DFT results

With r2SCAN, we obtain for the V2Ga5/AlP (001) interface an interface energy per unit area of 1.08 J m⁻².
With r2SCAN, we obtain for the TiCu2Al/3C-SiC (110) interface an interface energy per unit area of 1.71 J m⁻².
With r2SCAN, we obtain for the Rh/H-terminated diamond (110) interface an interface energy per unit area of 1.58 J m⁻².
With r2SCAN, we obtain for the Sc/InGaAs2 (110) interface an interface energy per unit area of -2.84 J m⁻².
Calculations on the TiAl/CdSe (10-10) interface with r2SCAN yield an interface energy per unit area of 0.18 J m⁻².
With r2SCAN, we obtain for NiGe on AlN(10-10) an interface energy per unit area of 2.37 J m⁻².
With r2SCAN, we obtain for the Pt3Ga/SiGe (100) interface an interface energy per unit area of -0.54 J m⁻².
Calculations on the BeCu/diamond (100) interface with r2SCAN yield an interface energy per unit area of 3.55 J m⁻².
With r2SCAN, we obtain for the TiGe2/BAs (001) interface an interface energy per unit area of 1.03 J m⁻².
With r2SCAN, we obtain for TiSe on Si(001) an interface energy per unit area of 1.20 J m⁻².
Calculations on the Ti3Ir/Ge (110) interface with r2SCAN yield an interface energy per unit area of 0.19 J m⁻².
Calculations on TaRu on Ga2AsSb(110) with r2SCAN yield an interface energy per unit area of 0.38 J m⁻².